1. Ni-doped Σ3 (111)[1-10] symmetric tilt grain boundary of fcc Cu, substituting for Cu 2.1 Å from the boundary plane, one solute atom per 0.66 nm²: r2SCAN meta-GGA (remark: this method missed its lab check) segregation energy ΔE_seg from a bulk Cu substitutional site (negative if bound) 0.01 eV